the asymmetric 35.4° grain boundary (1 -4 1)/(-11 -4 5) (Σ27) in CsCl-type RhAl | DFT (PBEsol) (remark: not checked against measurements) | grain-boundary energy γGB: 1.71 J/m2
the Σ83 (735)[11-2] symmetric tilt grain boundary in fcc Rh | r2SCAN meta-GGA (remark: this method missed its lab check) | grain-boundary energy γGB: 1.398 J/m2 | excess volume per unit area: 0.28 Å
(301)[010] symmetric tilt grain boundary in MoSi2 with the C11b structure | RPBE (remark: not checked against measurements) | grain-boundary energy, γGB: 1.630 J/m2
(031) twin interface in monoclinic HfO2 | HSE06 hybrid DFT (remark: not checked against measurements) | grain-boundary energy, γGB: 1.626 J/m2